Relaxed structures from a DFT study of the asymmetric 61.9° grain boundary (1 -5 5)/(-7 -1 1) (Σ17) in A15 Mo3Si

They can include metastable forms and reference structures, such as a clean host or a free molecule. Learned potentials proposed many of the starting structures, and made any amorphous part.

A form of the boundary (270 Mo and 90 Si atoms), relaxed in r2SCAN:
360
Lattice="6.9069 0 0.0036 3.4535 24.6626 0.0232 0.5428 -4.6204 31.1679" pbc="T T T"
Si 3.453 0 0
Mo 9.497 19.718 0.03
Mo 5.184 13.557 0.109
Mo 2.588 7.347 0.346
Si 6.924 2.41 0.419
Mo 5.187 15.992 0.36
Mo 7.771 22.132 0.46
Mo 7.744 9.767 0.626
Mo 5.176 18.404 0.677
Si 3.466 4.82 0.837
Mo 2.585 12.213 0.846
Mo 6.054 -0.121 0.865
Mo 7.774 14.664 1.075
Mo 5.173 20.811 1.08
Si 6.899 7.233 1.235
Mo 4.329 2.292 1.275
Mo 2.6 17.084 1.368
Si 3.424 9.639 1.485
Mo 5.19 23.208 1.489
Mo 6.073 4.704 1.703
Si 6.887 12.096 1.685
Mo 7.766 19.484 1.728
Mo 1.75 0.951 1.891
Si 3.44 14.555 1.916
Mo 4.306 7.1 2.087
Mo 9.53 21.888 2.146
Si 6.906 16.972 2.227
Mo 1.766 3.368 2.325
Mo 5.992 9.525 2.341
Mo 4.287 11.984 2.533
Si 3.464 19.38 2.61
Mo 7.754 24.265 2.565
Mo 1.751 5.774 2.778
Mo 6.019 14.424 2.76
Mo 6.084 2.028 2.958
Si 6.898 21.767 3.026
Mo 1.679 8.196 3.097
Mo 4.349 16.864 3.082
Mo 1.657 10.631 3.261
Mo 4.38 4.472 3.424
Mo 5.974 19.278 3.413
Si 10.402 24.128 3.417
Mo 8.597 13.09 3.491
Si 3.535 1.871 3.827
Mo 8.627 15.52 3.769
Mo 6.051 6.873 3.86
Mo 4.199 9.322 4.043
Mo 4.395 21.642 3.952
Mo 8.672 17.921 4.072
Mo 6.024 11.776 4.208
Si 7.004 4.348 4.304
Mo 5.971 23.996 4.295
Mo 4.238 14.241 4.433
Mo 8.654 20.328 4.432
Mo 1.01 1.706 4.59
Si 3.471 6.773 4.777
Mo 6.156 16.613 4.791
Si 6.741 9.214 4.949
Mo 8.67 22.714 4.89
Si 3.273 11.725 5.035
Mo 2.651 4.09 5.092
Mo 5.297 0.434 5.257
Si 6.937 14.095 5.251
Mo 4.231 18.96 5.285
Mo 7.798 6.67 5.622
Si 3.402 16.527 5.557
Si 6.934 18.901 5.638
Mo 5.319 2.882 5.696
Mo 2.304 9.27 5.841
Mo 6.168 21.303 5.787
Mo 7.745 11.494 6.01
Mo 5.294 5.278 6.283
Mo 2.537 14.049 6.326
Si 3.333 21.278 6.317
Mo 2.848 1.422 6.434
Mo 4.775 10.288 6.517
Si 6.957 23.645 6.543
Mo 4.206 23.682 6.533
Mo 5.025 12.807 6.589
Si 7.08 1.439 6.844
Mo 8.003 16.218 6.821
Mo 0.948 3.833 6.876
Mo 5.278 15.374 6.867
Mo 8.927 19.101 7.129
Mo 2.736 5.706 7.301
Mo 4.535 7.508 7.467
Mo 6.14 17.823 7.569
Si 3.778 3.38 7.652
Mo 6.52 8.965 7.799
Mo 7.256 13.567 7.777
Si 1.956 8.039 7.938
Mo 4.488 19.704 7.932
Mo 8.434 22.372 8.087
Mo 5.215 0.68 8.19
Mo 3.555 16.906 8.175
Si 5.542 22.067 8.212
Mo 7.072 6.205 8.393
Mo 8.152 10.646 8.478
Si 5.594 11.501 8.628
Mo 2.936 12.309 8.631
Mo 2.902 -0.222 8.789
Mo 7.177 20.127 8.883
Mo 1.236 1.645 8.987
Mo 6.253 3.328 8.998
Mo 3.784 9.591 9.054
Mo 4.572 14.036 9.092
Si 8.942 14.937 9.14
Mo 0.224 -1.141 9.416
Si 1.905 4.245 9.356
Mo 4.571 5.09 9.443
Mo 6.311 15.733 9.436
Mo 8.031 17.424 9.671
Mo 3.721 2.29 10.033
Mo 2.875 6.768 9.955
Si 5.453 7.663 10.009
Si 5.422 18.247 9.983
Mo 7.227 12.976 10.105
Mo 9.752 19.093 10.06
Mo 8.063 8.468 10.351
Mo 4.597 20.761 10.413
Si 8.92 21.592 10.502
Mo 6.341 10.156 10.703
Mo 3.706 16.352 10.676
Mo 6.359 22.418 10.686
Mo 7.136 5.705 10.835
Mo 4.637 -0.532 10.9
Si 2.057 11.018 10.892
Si 1.992 0.319 11.136
Mo 6.316 1.182 11.148
Mo 4.61 11.868 11.054
Mo 2.866 13.553 11.405
Mo 7.187 19.697 11.35
Mo 1.104 2.911 11.542
Si 5.432 3.732 11.623
Mo 3.747 9.085 11.565
Si 5.448 14.414 11.613
Mo 8.063 15.243 11.775
Mo 0.279 -1.58 11.908
Mo 2.856 4.598 11.878
Mo 6.336 16.924 12.124
Mo 4.602 6.285 12.243
Si 8.911 17.774 12.257
Mo 3.732 1.819 12.505
Si 1.998 7.129 12.474
Mo 7.195 12.466 12.452
Mo 4.596 18.615 12.469
Mo 6.315 7.966 12.655
Mo 9.777 20.295 12.777
Si 5.456 21.148 12.916
Mo 8.043 9.674 13.04
Mo 3.729 15.856 13.115
Mo 8.058 21.988 13.054
Si 5.452 10.518 13.223
Mo 2.875 -0.978 13.324
Mo 7.165 5.185 13.253
Si 5.458 -0.122 13.441
Mo 2.877 11.364 13.423
Mo 1.133 0.731 13.617
Mo 4.596 13.071 13.789
Mo 7.194 19.218 13.793
Mo 6.305 2.412 13.921
Mo 3.735 8.584 13.98
Si 8.924 13.916 13.98
Si 2.009 3.255 14.094
Mo 6.33 14.761 14.158
Mo 4.587 4.103 14.264
Mo 0.276 -2.052 14.376
Mo 8.057 16.448 14.503
Mo 2.865 5.794 14.628
Si 5.467 17.286 14.681
Si 5.455 6.636 14.826
Mo 7.189 11.97 14.806
Mo 9.78 18.133 14.844
Mo 3.735 1.329 14.968
Mo 8.044 7.489 15.012
Mo 4.599 19.821 15.161
Si 8.914 20.672 15.315
Mo 6.32 9.185 15.393
Mo 6.322 21.518 15.444
Mo 3.739 15.372 15.525
Mo 7.181 4.697 15.647
Si 2.006 10.035 15.586
Mo 4.598 -1.449 15.727
Mo 4.6 10.884 15.779
Si 2.005 -0.602 15.856
Mo 6.32 0.248 16.011
Mo 2.875 12.58 16.16
Mo 7.184 18.741 16.203
Mo 1.139 1.936 16.328
Si 5.464 13.434 16.346
Mo 3.731 8.1 16.365
Si 5.452 2.783 16.491
Mo 8.054 14.275 16.543
Mo 2.862 3.622 16.669
Mo 10.643 22.122 16.795
Mo 6.332 15.966 16.908
Mo 4.59 5.309 17.014
Si 8.911 16.814 17.078
Si 1.995 6.154 17.191
Mo 7.184 11.485 17.192
Mo 4.614 17.657 17.25
Mo 3.725 0.851 17.379
Mo 6.323 6.998 17.383
Mo 9.787 19.339 17.554
Mo 8.043 8.705 17.749
Si 5.461 20.191 17.73
Mo 8.044 21.048 17.848
Si 5.468 9.551 17.949
Mo 3.754 14.884 17.918
Mo 2.861 -1.919 18.118
Mo 7.19 4.213 18.057
Mo 2.876 10.395 18.131
Si 5.464 -1.079 18.256
Mo 1.142 -0.225 18.394
Mo 4.605 12.103 18.517
Mo 6.324 1.454 18.703
Mo 3.724 7.604 18.719
Si 8.922 12.94 18.698
Mo 7.188 18.25 18.667
Si 2.009 2.296 18.915
Mo 6.318 13.784 18.928
Mo 4.583 3.145 19.048
Mo 8.064 15.472 19.294
Mo 10.641 21.649 19.264
Mo 2.856 4.827 19.397
Si 5.488 16.337 19.549
Si 5.471 5.655 19.559
Mo 7.172 10.984 19.607
Mo 9.816 17.158 19.629
Mo 3.732 0.372 19.821
Mo 8.053 6.516 19.766
Mo 4.604 18.887 20.023
Si 8.927 19.75 20.036
Mo 6.31 8.201 20.118
Si 8.863 9.051 20.28
Mo 3.783 14.364 20.337
Mo 6.282 20.601 20.271
Mo 4.561 -2.348 20.485
Mo 7.214 3.718 20.496
Mo 4.578 9.914 20.468
Si 1.999 -1.523 20.669
Mo 6.322 -0.691 20.759
Mo 2.856 11.602 20.821
Mo 1.168 0.976 21.112
Mo 3.692 7.093 21.067
Mo 7.199 17.78 21.138
Si 5.497 1.823 21.189
Si 5.466 12.406 21.162
Mo 8.044 13.301 21.217
Mo 2.888 2.645 21.501
Mo 4.609 4.337 21.736
Mo 6.349 14.98 21.729
Si 9.015 15.824 21.815
Mo 10.695 21.21 21.756
Si 1.977 5.133 22.032
Mo 6.347 6.034 22.079
Mo 7.135 10.478 22.118
Mo 4.667 16.741 22.173
Mo 9.683 18.425 22.185
Mo 3.743 -0.058 22.289
Mo 8.017 20.292 22.383
Mo 7.984 7.76 22.541
Si 5.325 8.569 22.544
Mo 2.767 9.423 22.694
Mo 3.848 13.864 22.779
Si 5.378 -1.998 22.96
Mo 7.365 3.163 22.997
Mo 5.704 19.39 22.981
Mo 2.486 -2.303 23.084
Mo 6.431 0.365 23.239
Si 8.963 12.03 23.234
Mo 3.663 6.502 23.395
Mo 4.4 11.105 23.372
Si 7.141 16.689 23.52
Mo 4.779 2.246 23.603
Mo 6.385 12.561 23.705
Mo 8.183 14.363 23.871
Mo 1.993 0.969 24.043
Mo 5.641 4.696 24.305
Mo 9.971 16.236 24.295
Si 3.839 18.63 24.328
Mo 2.916 3.851 24.351
Si 3.962 -3.576 24.628
Mo 6.714 -3.613 24.639
Mo 5.895 7.262 24.582
Mo 6.144 9.782 24.655
Mo 8.071 18.647 24.738
Mo 8.382 6.021 24.846
Si 7.587 -1.209 24.855
Mo 5.626 14.792 24.889
Mo 3.175 8.575 25.161
Mo 8.616 10.799 25.331
Mo 4.751 -1.233 25.385
Si 3.985 1.169 25.533
Mo 3.121 13.4 25.55
Mo 5.6 17.187 25.476
Si 7.517 3.542 25.615
Mo 6.689 1.11 25.887
Si 3.982 5.974 25.921
Mo 5.622 19.635 25.915
Si 7.646 8.344 26.137
Mo 8.269 15.979 26.079
Si 4.178 10.855 26.222
Mo 2.249 -2.644 26.281
Mo 4.763 3.456 26.381
Si 7.449 13.296 26.394
Mo 9.909 18.363 26.581
Mo 2.266 -0.259 26.739
Mo 6.682 5.829 26.738
Mo 4.948 -3.927 26.877
Si 3.916 15.721 26.867
Mo 4.895 8.293 26.964
Mo 2.247 2.148 27.1
Mo 6.72 10.747 27.129
Mo 6.525 -1.573 27.22
Mo 4.868 13.196 27.311
Si 7.385 18.199 27.345
Mo 2.292 4.549 27.403
Mo 2.322 6.979 27.68
Mo 6.539 15.597 27.748
Si 0.517 -4.059 27.755
Mo 4.946 0.791 27.759
Mo 9.263 9.438 27.911
Si 4.021 -1.697 28.146
Mo 6.571 3.206 28.089
Mo 9.241 11.873 28.075
Mo 4.835 18.041 28.213
Mo 4.9 5.646 28.412
Mo 9.169 14.295 28.393
Mo 3.165 -4.195 28.606
Si 7.455 0.689 28.562
Mo 6.632 8.085 28.638
Mo 4.927 10.544 28.83
Mo 9.153 16.701 28.847
Si 4.013 3.097 28.945
Mo 1.39 -1.819 29.025
Mo 6.614 12.969 29.085
Si 7.48 5.514 29.256
Mo 9.169 19.118 29.28
Mo 3.153 0.585 29.444
Si 4.032 7.973 29.487
Mo 4.847 15.366 29.468
Mo 5.729 -3.139 29.682
Si 7.496 10.43 29.687
Mo 8.32 2.986 29.803
Si 4.02 12.836 29.936
Mo 6.59 17.777 29.896
Mo 5.746 -0.741 30.091
Mo 3.145 5.405 30.096
Mo 1.412 -4.472 30.284
Mo 8.334 7.856 30.326
Si 7.454 15.25 30.335
Mo 5.744 1.665 30.495
Mo 3.176 10.302 30.545
Mo 3.148 -2.063 30.711
Mo 5.732 4.077 30.811
Mo 8.331 12.722 30.826
Si 3.996 17.66 30.753
Mo 1.422 0.352 31.142
Mo 5.736 6.512 31.063

A form of the boundary (270 Mo and 90 Si atoms), relaxed in r2SCAN:
360
Lattice="6.9069 0 -0.0036 3.4535 24.6626 0.0097 0.5967 -4.6249 31.1807" pbc="T T T"
Si 3.453 0 0
Mo 5.187 13.556 0.116
Mo 9.497 19.723 0.052
Mo 2.582 7.343 0.319
Si 6.923 2.406 0.412
Mo 5.193 15.99 0.384
Mo 7.772 22.135 0.467
Mo 7.736 9.764 0.615
Mo 5.178 18.408 0.703
Si 3.461 4.815 0.815
Mo 2.585 12.213 0.848
Mo 6.055 -0.119 0.867
Mo 7.778 14.663 1.089
Mo 5.177 20.815 1.097
Si 6.891 7.229 1.198
Mo 4.332 2.287 1.268
Mo 2.607 17.084 1.394
Si 3.422 9.641 1.464
Mo 5.192 23.212 1.498
Mo 6.068 4.696 1.68
Si 6.887 12.092 1.688
Mo 7.77 19.489 1.75
Mo 1.751 0.954 1.894
Si 3.444 14.551 1.929
Mo 4.313 7.097 2.047
Si 6.911 16.974 2.246
Mo 9.53 21.896 2.157
Mo 1.771 3.368 2.32
Mo 5.984 9.519 2.336
Mo 4.293 11.978 2.536
Si 3.465 19.386 2.631
Mo 7.756 24.274 2.573
Mo 1.727 5.773 2.743
Mo 6.024 14.419 2.774
Mo 6.091 2.03 2.96
Si 6.902 21.777 3.038
Mo 1.659 8.199 3.054
Mo 4.355 16.864 3.105
Mo 1.658 10.628 3.252
Mo 4.377 4.456 3.396
Mo 5.978 19.284 3.434
Si 10.406 24.14 3.427
Mo 8.597 13.085 3.501
Si 3.532 1.878 3.828
Mo 6.042 6.874 3.837
Mo 8.632 15.517 3.783
Mo 4.179 9.29 4.035
Mo 4.392 21.653 3.959
Mo 8.673 17.922 4.094
Mo 6.029 11.759 4.225
Si 7.002 4.346 4.291
Mo 5.977 24.016 4.307
Mo 4.241 14.236 4.442
Mo 8.653 20.334 4.451
Mo 1.019 1.732 4.608
Si 3.395 6.737 4.617
Mo 6.166 16.617 4.81
Mo 8.674 22.719 4.901
Si 6.739 9.208 4.955
Si 3.281 11.705 5.014
Mo 2.664 4.131 5.094
Mo 5.305 0.447 5.267
Si 6.941 14.088 5.263
Mo 4.233 18.968 5.296
Mo 7.793 6.681 5.625
Si 3.41 16.528 5.574
Mo 5.307 2.87 5.701
Si 6.931 18.925 5.672
Mo 2.291 9.181 5.828
Mo 6.163 21.331 5.779
Mo 7.763 11.478 6.012
Mo 5.307 5.253 6.244
Mo 2.55 14.043 6.339
Si 3.343 21.291 6.334
Mo 4.924 7.71 6.423
Mo 0.758 -0.946 6.519
Mo 2.863 1.457 6.465
Mo 4.73 10.318 6.552
Mo 5.026 12.805 6.603
Si 6.968 23.667 6.551
Mo 8.016 16.204 6.832
Si 7.085 1.489 6.86
Mo 0.992 3.895 6.881
Mo 5.289 15.365 6.878
Mo 8.955 19.076 7.138
Mo 2.878 5.941 7.275
Si 3.731 3.494 7.619
Mo 6.155 17.802 7.584
Mo 7.271 13.552 7.784
Mo 4.517 19.704 7.932
Si 1.957 8.096 8.004
Mo 6.461 8.933 7.951
Mo 8.441 22.373 8.087
Mo 5.247 0.663 8.215
Mo 3.566 16.9 8.189
Si 5.556 22.071 8.211
Mo 7.09 6.234 8.39
Mo 8.181 10.617 8.455
Si 5.624 11.496 8.643
Mo 2.945 12.289 8.648
Mo 2.912 -0.219 8.796
Mo 7.192 20.122 8.882
Mo 1.247 1.649 8.997
Mo 6.256 3.338 8.968
Mo 3.847 9.55 9.038
Mo 4.582 14.026 9.102
Si 8.952 14.927 9.149
Si 1.913 4.281 9.327
Mo 0.235 -1.14 9.417
Mo 6.319 15.722 9.446
Mo 4.564 5.097 9.463
Mo 8.044 17.415 9.681
Mo 3.726 2.306 10.003
Mo 2.864 6.756 9.976
Si 5.445 7.634 10.023
Si 5.434 18.241 9.99
Mo 7.237 12.968 10.113
Mo 9.766 19.086 10.065
Mo 8.069 8.46 10.395
Mo 4.61 20.757 10.413
Si 8.933 21.587 10.503
Mo 6.354 10.154 10.727
Mo 3.718 16.34 10.686
Mo 6.372 22.413 10.69
Mo 7.153 5.696 10.838
Mo 4.648 -0.535 10.907
Si 2.062 11.005 10.889
Si 2.006 0.318 11.141
Mo 6.328 1.178 11.149
Mo 4.618 11.852 11.058
Mo 2.877 13.542 11.412
Mo 7.2 19.692 11.355
Mo 1.114 2.914 11.532
Si 5.445 3.723 11.617
Mo 3.752 9.075 11.57
Si 5.46 14.403 11.62
Mo 8.076 15.235 11.783
Mo 0.289 -1.584 11.911
Mo 2.862 4.583 11.892
Mo 6.348 16.916 12.13
Mo 4.608 6.265 12.261
Si 8.922 17.768 12.264
Mo 3.747 1.818 12.493
Si 2.016 7.117 12.496
Mo 7.204 12.457 12.459
Mo 4.608 18.608 12.474
Mo 6.323 7.961 12.651
Mo 9.789 20.289 12.78
Si 5.467 21.141 12.92
Mo 8.055 9.667 13.059
Mo 3.741 15.851 13.124
Mo 8.069 21.981 13.058
Si 5.459 10.51 13.235
Mo 2.888 -0.985 13.327
Mo 7.177 5.176 13.256
Si 5.47 -0.127 13.445
Mo 2.884 11.356 13.43
Mo 1.143 0.724 13.619
Mo 4.606 13.065 13.79
Mo 7.206 19.212 13.8
Mo 6.315 2.406 13.925
Mo 3.747 8.576 13.986
Si 8.936 13.909 13.985
Si 2.019 3.242 14.099
Mo 6.339 14.754 14.164
Mo 4.596 4.093 14.269
Mo 0.287 -2.06 14.381
Mo 8.068 16.441 14.508
Mo 2.876 5.783 14.643
Si 5.48 17.282 14.688
Si 5.468 6.629 14.832
Mo 7.199 11.963 14.813
Mo 9.791 18.127 14.85
Mo 3.747 1.321 14.966
Mo 8.054 7.48 15.022
Mo 4.611 19.813 15.167
Si 8.924 20.663 15.323
Mo 6.333 9.179 15.402
Mo 3.751 15.364 15.534
Mo 6.332 21.509 15.451
Mo 7.19 4.688 15.649
Si 8.924 10.026 15.588
Mo 4.609 -1.457 15.732
Mo 4.608 10.874 15.781
Si 2.017 -0.61 15.86
Mo 6.33 0.239 16.016
Mo 2.887 12.572 16.161
Mo 7.194 18.731 16.218
Mo 1.15 1.926 16.333
Mo 3.742 8.089 16.37
Si 5.473 13.423 16.351
Si 5.461 2.771 16.495
Mo 8.065 14.27 16.541
Mo 2.873 3.611 16.675
Mo 10.654 22.112 16.802
Mo 6.345 15.959 16.915
Mo 4.602 5.298 17.019
Si 8.922 16.81 17.084
Si 2.005 6.144 17.198
Mo 7.194 11.477 17.197
Mo 4.626 17.646 17.259
Mo 3.735 0.84 17.383
Mo 6.335 6.988 17.393
Mo 9.798 19.328 17.565
Si 5.471 20.179 17.738
Mo 8.057 8.696 17.754
Si 5.482 9.543 17.949
Mo 3.764 14.876 17.927
Mo 8.053 21.037 17.856
Mo 2.872 -1.929 18.125
Mo 7.2 4.202 18.06
Mo 2.885 10.385 18.124
Si 5.474 -1.089 18.264
Mo 1.152 -0.237 18.403
Mo 4.618 12.092 18.532
Mo 6.333 1.445 18.709
Mo 3.737 7.596 18.724
Si 8.925 12.935 18.687
Mo 7.194 18.234 18.69
Si 2.019 2.284 18.919
Mo 6.333 13.788 18.923
Mo 4.593 3.137 19.053
Mo 8.079 15.469 19.291
Mo 10.652 21.636 19.272
Mo 2.865 4.817 19.4
Si 5.481 5.649 19.563
Mo 7.189 10.978 19.613
Si 5.496 16.329 19.566
Mo 9.827 17.138 19.651
Mo 3.741 0.361 19.828
Mo 8.064 6.511 19.771
Mo 4.613 18.874 20.035
Si 8.935 19.735 20.042
Mo 6.323 8.2 20.125
Si 8.879 9.047 20.294
Mo 3.788 14.356 20.345
Mo 6.293 20.588 20.277
Mo 4.569 -2.361 20.493
Mo 7.223 3.712 20.497
Mo 4.587 9.898 20.456
Si 2.008 -1.534 20.68
Mo 6.331 -0.704 20.77
Mo 2.872 11.592 20.788
Mo 1.175 0.966 21.119
Mo 3.704 7.084 21.071
Si 5.506 1.812 21.193
Si 5.496 12.419 21.16
Mo 8.077 13.296 21.207
Mo 7.215 17.747 21.181
Mo 2.897 2.637 21.502
Mo 4.622 4.33 21.737
Mo 6.377 14.955 21.72
Mo 10.706 21.192 21.767
Si 9.028 15.772 21.856
Si 1.989 5.125 22.034
Mo 6.359 6.026 22.081
Mo 7.094 10.502 22.145
Mo 4.685 16.714 22.215
Mo 9.694 18.403 22.186
Mo 3.749 -0.07 22.301
Mo 8.029 20.271 22.387
Mo 7.996 7.763 22.535
Si 5.317 8.556 22.54
Mo 2.76 9.436 22.728
Mo 3.851 13.818 22.793
Si 5.385 -2.019 22.972
Mo 7.375 3.152 22.994
Mo 5.694 19.389 22.968
Mo 2.5 -2.32 23.096
Mo 4.48 11.12 23.232
Si 8.984 11.956 23.179
Mo 6.424 0.348 23.251
Mo 3.67 6.5 23.399
Mo 4.786 2.251 23.599
Si 7.21 16.558 23.564
Mo 8.063 14.112 23.908
Mo 1.986 0.976 24.046
Mo 5.652 4.687 24.306
Mo 9.949 16.158 24.302
Si 3.856 18.563 24.324
Mo 2.925 3.848 24.351
Si 3.973 -3.615 24.632
Mo 5.915 7.247 24.581
Mo 6.211 9.735 24.632
Mo 8.078 18.595 24.719
Mo 10.183 20.998 24.664
Si 7.598 -1.239 24.849
Mo 8.391 6.01 24.844
Mo 6.017 12.342 24.76
Mo 5.634 14.799 24.939
Mo 3.178 8.574 25.171
Mo 4.778 -1.278 25.404
Mo 8.65 10.871 25.355
Si 4.01 1.127 25.511
Mo 5.634 17.182 25.482
Si 7.531 3.524 25.609
Mo 3.148 13.372 25.558
Mo 6.708 1.084 25.887
Si 4 5.964 25.921
Mo 5.636 19.606 25.916
Mo 8.277 15.921 26.09
Si 7.66 8.347 26.169
Si 4.202 10.844 26.228
Mo 2.267 -2.667 26.282
Mo 4.775 3.435 26.373
Si 7.546 13.315 26.566
Mo 9.922 18.321 26.575
Mo 2.288 -0.281 26.732
Mo 6.7 5.816 26.741
Mo 4.964 -3.963 26.876
Si 3.939 15.707 26.892
Mo 4.912 8.293 26.958
Mo 2.268 2.13 27.089
Mo 6.762 10.763 27.148
Mo 6.549 -1.6 27.224
Mo 4.899 13.179 27.346
Mo 2.309 4.535 27.4
Si 7.409 18.174 27.355
Mo 4.963 0.769 27.749
Mo 2.344 6.968 27.683
Si 0.535 -4.088 27.756
Mo 6.564 15.597 27.787
Mo 9.283 9.424 27.931
Si 4.039 -1.724 28.146
Mo 6.586 3.189 28.078
Mo 9.282 11.853 28.129
Mo 4.85 18.023 28.223
Mo 4.917 5.634 28.41
Mo 9.214 14.279 28.44
Mo 3.185 -4.222 28.611
Si 7.476 0.667 28.553
Mo 6.648 8.074 28.647
Mo 4.957 10.534 28.848
Si 4.03 3.079 28.937
Mo 9.17 16.684 28.864
Mo 1.411 -1.844 29.026
Mo 6.628 12.955 29.136
Si 7.497 5.502 29.254
Mo 9.19 19.098 29.289
Mo 3.171 0.563 29.433
Si 4.054 7.96 29.495
Mo 4.873 15.356 29.503
Mo 5.749 -3.159 29.685
Si 7.519 10.411 29.719
Mo 8.334 2.968 29.789
Mo 6.609 17.765 29.915
Si 4.05 12.824 29.985
Mo 5.764 -0.763 30.086
Mo 3.163 5.389 30.094
Mo 1.432 -4.491 30.306
Mo 8.356 7.839 30.336
Si 7.48 15.237 30.368
Mo 5.763 1.644 30.48
Mo 3.205 10.288 30.568
Mo 3.169 -2.083 30.716
Mo 5.748 4.062 30.799
Si 4.018 17.647 30.771
Mo 8.359 12.709 30.864
Mo 1.444 0.329 31.131
Mo 5.754 6.497 31.067
